Calculated properties

Compound  Symmetry  Case  Method  Remark  Result  experiment
AuIn3As2Te2  P-4m2  at 6 GPa  PBEsol+D4  -  atomic volume 27 Å³/atom  -
Ag2ZnTiS4  #82  -  r2SCAN  -  hole effective mass (harmonic mean over directions) 1.068 m₀  -
CaMgVI6  P312  +2% biaxial strain in the (0001) plane  HSE06+D3  -  calculated Eg 3.9 eV  -
ordered Cs0.5K0.5HCl2  #97  -  SevenNet-0+D3(BJ) (machine-learned potential)  -  lowest q = 0 optical phonon frequency ν_opt (minus sign if imaginary) -753.9 1/cm  -
SrCdAsI  #166  constrained to the SrZnAsI lattice  PET-OMat-S+D3(BJ) (machine-learned potential)  without LO-TO splitting  highest-frequency Γ mode without LO–TO splitting 196 1/cm  -
TaMo2N3  #155  -  r2SCAN+SOC  -  formation enthalpy -0.7 eV atom⁻¹  -
Ca3N2  #194  -  r2SCAN50  -  calculated Eg 4.0 eV  Ca3N2 (α, anti-bixbyite, Ia-3): band gap = 1.55 eV
IrCu2Ga  #123  -  MACE-MPA-0 (machine-learned potential)  without LO-TO splitting  highest-frequency Γ mode without LO–TO splitting 202 1/cm  -
InSe  #139  -  rVV10  -  formation enthalpy -0.4 eV atom⁻¹  InSe (phase not stated): formation enthalpy = -28.2 kcal/mol, or -0.611 eV/atom (298 K, combustion calorimetry)
hexagonal ZrO  #189  shear strain of +3.6% between the [0001] and [1-100] directions  PBEsol  -  DOS within ~0.2 eV of EF 0.058 states/eV per atom; energy relative to the unstrained structure 7.235 meV per atom; shear component of the stress tensor 5.090 GPa  -
Ca2PdAu  Immm  -  AM05  -  calculated Eg 0.0 eV  -
ordered Zr1.75Ti0.25N  #44  -  PBEsol  -  isotropic aggregate VP 6.742 km s⁻¹; transverse sound velocity vt of the polycrystalline aggregate 3.607 km s⁻¹; Debye temperature from elastic constants 483.4 K  -